| crystal | functional | O adsorption energy at 1/4 ML [eV] | O adsorption energy from 1/4 to 1/2 ML [eV] | O adsorption energy from 1/2 to 1 ML [eV] | change in work function at 1/4 ML [eV] | energy of swapping the top two layers under oxygen [eV/atom] |
|---|---|---|---|---|---|---|
| O/Ir(111) system at an applied strain of +4% | the mean of r²SCAN and BEEF-vdW | -1.99 | -1.44 | -0.922 | 0.0054 | 0.00 |